Calculated properties

Q: What does transition-state theory on rev-vdW-DF2//r2SCAN+rVV10 give for the reaction O-H* + MoCl5 → O-MoCl4* + HCl at a full inhibitor layer of pivalic acid (bound by tBuCOOH + OH* → C5H9O2* + H2O; 2.8 per nm²) on amorphous SiO2 with 4.1 OH per nm² (1.45 nm² cell, gas at 10 Pa) (remark: not checked against measurements; one patch of a glass that a learned potential made; the slab has a lower form; with estimated vibrations)?
A: The log₁₀ of the net reaction rate per surface site (s⁻¹) at 250 °C, side reactions ignored is -11.8, the log₁₀ of the net reaction rate per surface site (s⁻¹) at 400 °C, side reactions ignored is -9.3 and the log₁₀ of the net reaction rate per surface site (s⁻¹) at 550 °C, side reactions ignored is -7.7.

Task: estimate the transition-state theory on rev-vdW-DF2//r2SCAN+rVV10 result for the reaction N-H* + Ti(NMe2)4 → N-Ti(NMe2)3* + HNMe2 (Ti(NMe2)4 = tetrakis(dimethylamido)titanium) at a full inhibitor layer of acetic acid (bound by AcOH + NH2* → C2H3O2* + NH3; 4.3 per nm²) on amorphous Si3N4 film surface with NH2 and NH site densities of 4.3 and 4.3 nm⁻², respectively (A = 1.16 nm², P = 10 Pa) (remark: not checked against measurements; its edge-sharing tetrahedra may be unusually reactive; one patch of a glass that a learned potential made; the slab has a lower form; with estimated vibrations).
Answer: log₁₀ of the net reaction rate per surface site (s⁻¹) at 150 °C, side reactions ignored -16.1, log₁₀ of the net reaction rate per surface site (s⁻¹) at 250 °C, side reactions ignored -13.8 and log₁₀ of the net reaction rate per surface site (s⁻¹) at 350 °C, side reactions ignored -12.2

Task: estimate the transition-state theory on r2SCAN+rVV10 result for the reaction Ru(EtCp)2 → C14H17Ru* + H* (by C-H scission; Ru(EtCp)2 = bis(ethylcyclopentadienyl)ruthenium) at a full inhibitor layer of hexamethyldisilazane (bound by SiMe3(NHSiMe3) → Si2C6H18N* + ½ H2; 1.9 per nm²) on clean (0001) facet of Ru (A = 1.57 nm², P = 10 Pa) (remark: not checked against measurements; assumes that the H is carried off; with estimated vibrations).
Answer: log₁₀ of the net reaction rate per surface site (s⁻¹) at 150 °C, side reactions ignored -0.6, log₁₀ of the net reaction rate per surface site (s⁻¹) at 250 °C, side reactions ignored -0.8 and log₁₀ of the net reaction rate per surface site (s⁻¹) at 350 °C, side reactions ignored -0.9

Q: What does transition-state theory on rev-vdW-DF2//r2SCAN+rVV10 give for the reaction OctSH → C8H17S* + H* (by S-H scission; OctSH = 1-octanethiol) on clean (110) facet of W (A = 1.48 nm², P = 10 Pa) (remark: this method missed its lab check on sticking probabilities; crowded by its periodic images)?
A: The log₁₀ of the net reaction rate per surface site (s⁻¹) at 150 °C, side reactions ignored is 4.3, the log₁₀ of the net reaction rate per surface site (s⁻¹) at 250 °C, side reactions ignored is 4.3, the log₁₀ of the net reaction rate per surface site (s⁻¹) at 350 °C, side reactions ignored is 4.2 and the log₁₀ of the net reaction rate per surface site (s⁻¹) at 450 °C, side reactions ignored is 4.2.

Task: estimate the transition-state theory on rev-vdW-DF2//r2SCAN+rVV10 result for the reaction [C6H5S]* + HfCp(NMe2)3 → NMe2* + [C6H5S]Hf(C5H5)(NMe2)2 (HfCp(NMe2)3 = (cyclopentadienyl)tris(dimethylamido)hafnium) at a full inhibitor layer of benzenethiol (bound by PhSH → C6H5S* + ½ H2; 5.4 per nm²), less one molecule per cell, on bare Cu(111) (1.48 nm² cell, gas at 10 Pa) (remark: not checked against measurements; a higher saddle may lie on the way; a surface atom is drawn up, over an unknown barrier; an inhibitor lifts off the surface, over an unknown barrier; from a constrained structure, not a true saddle; the separated products may be too high; with estimated vibrations).
Answer: log₁₀ of the net reaction rate per surface site (s⁻¹) at 150 °C, side reactions ignored -26.5, log₁₀ of the net reaction rate per surface site (s⁻¹) at 250 °C, side reactions ignored -20.9 and log₁₀ of the net reaction rate per surface site (s⁻¹) at 350 °C, side reactions ignored -17.2

Task: estimate the transition-state theory on r2SCAN+rVV10 result for the reaction O-[C3H9Si]* + AlMe2(OiPr) → O-AlMe(OiPr)* + [C3H9Si]Me (AlMe2(OiPr) = isopropoxodimethylaluminium) at a full inhibitor layer of (dimethylamino)trimethylsilane (bound by SiMe3(NMe2) + H* → SiC3H9* + C2H7N; 2.7 per nm²) on a-Al2O3 (7.2 OH/nm²) (A = 1.11 nm², P = 10 Pa) (remark: not checked against measurements; one patch of a glass that a learned potential made; the slab has a lower form; with estimated vibrations).
Answer: log₁₀ of the net reaction rate per surface site (s⁻¹) at 150 °C, side reactions ignored -8.7, log₁₀ of the net reaction rate per surface site (s⁻¹) at 250 °C, side reactions ignored -8.2 and log₁₀ of the net reaction rate per surface site (s⁻¹) at 350 °C, side reactions ignored -7.8

Task: estimate the transition-state theory on rev-vdW-DF2//r2SCAN+rVV10 result for the reaction Si-H* + SiMe3(NMe2) → Si-SiMe3* + HNMe2 (SiMe3(NMe2) = (dimethylamino)trimethylsilane) on Si(100)-(2×1), with one H on each dimer atom (1.18 nm² cell, gas at 10 Pa) (remark: this method missed its lab check on sticking probabilities).
Answer: log₁₀ of the net reaction rate per surface site (s⁻¹) at 150 °C, side reactions ignored -12.7, log₁₀ of the net reaction rate per surface site (s⁻¹) at 250 °C, side reactions ignored -10.6, log₁₀ of the net reaction rate per surface site (s⁻¹) at 350 °C, side reactions ignored -9.2 and log₁₀ of the net reaction rate per surface site (s⁻¹) at 450 °C, side reactions ignored -8.2

Q: What does transition-state theory on optB88-vdW//r2SCAN+rVV10 give for the reaction O-H* + HfCl4 → O-HfCl3* + HCl at a full inhibitor layer of pyrrole (bound by pyrrole + OH* → C4H4N* + H2O; 3.3 per nm²) on a-HfO2 (6.7 OH/nm²) (A = 1.19 nm², P = 10 Pa) (remark: not checked against measurements; from a constrained structure, not a true saddle; one patch of a glass that a learned potential made; the true top may be higher; with estimated vibrations)?
A: The log₁₀ of the net reaction rate per surface site (s⁻¹) at 150 °C, side reactions ignored is -2.4, the log₁₀ of the net reaction rate per surface site (s⁻¹) at 250 °C, side reactions ignored is -2.2 and the log₁₀ of the net reaction rate per surface site (s⁻¹) at 350 °C, side reactions ignored is -2.0.

Q: What does transition-state theory on rev-vdW-DF2//r2SCAN+rVV10 give for the reaction triazole → C2H3N3* (with its ring open; triazole = 1,2,4-triazole) on clean (110) facet of Mo (A = 1.12 nm², P = 10 Pa) (remark: this method missed its lab check on sticking probabilities)?
A: The log₁₀ of the net reaction rate per surface site (s⁻¹) at 150 °C, side reactions ignored is 4.5, the log₁₀ of the net reaction rate per surface site (s⁻¹) at 250 °C, side reactions ignored is 4.4, the log₁₀ of the net reaction rate per surface site (s⁻¹) at 350 °C, side reactions ignored is 4.4 and the log₁₀ of the net reaction rate per surface site (s⁻¹) at 450 °C, side reactions ignored is 4.4.

Task: estimate the transition-state theory on optB88-vdW//r2SCAN+rVV10 result for the reaction O-H* + MoCp2H2 → O-MoH(C5H5)2* + H2 (MoCp2H2 = bis(cyclopentadienyl)dihydridomolybdenum) on TiN(111) + 1 ML O (next-layer N sites) + 1/3 ML H (on O) (A = 0.93 nm², P = 10 Pa) (remark: r2SCAN+rVV10 missed its lab check on sticking probabilities; from a constrained structure, not a true saddle; with estimated vibrations).
Answer: log₁₀ of the net reaction rate per surface site (s⁻¹) at 150 °C, side reactions ignored -1.8, log₁₀ of the net reaction rate per surface site (s⁻¹) at 250 °C, side reactions ignored -1.5, log₁₀ of the net reaction rate per surface site (s⁻¹) at 350 °C, side reactions ignored -1.4 and log₁₀ of the net reaction rate per surface site (s⁻¹) at 450 °C, side reactions ignored -1.3

Task: estimate the transition-state theory on rev-vdW-DF2//r2SCAN+rVV10 result for the reaction O-H* + Ru(tmm)(CO)3 → O-Ru(CO)3(tmm·H)* (Ru(tmm)(CO)3 = tricarbonyl(trimethylenemethane)ruthenium) at a full inhibitor layer of aniline (bound by aniline + OH* → C6H6N* + H2O; 3.8 per nm²), less one molecule per cell, on non-crystalline RuO2 skin on Ru(0001) carrying 3.8 OH groups per nm² (native oxide of ruthenium, modelled) (A = 1.57 nm², P = 10 Pa) (remark: not checked against measurements; its electronic state is in doubt; one patch of a glass that a learned potential made; other bonds change too; the product can fall back, so it assumes a further step that takes 1 s; with estimated vibrations).
Answer: log₁₀ of the net reaction rate per surface site (s⁻¹) at 150 °C, side reactions ignored -13.8, log₁₀ of the net reaction rate per surface site (s⁻¹) at 250 °C, side reactions ignored -13.8 and log₁₀ of the net reaction rate per surface site (s⁻¹) at 350 °C, side reactions ignored -13.9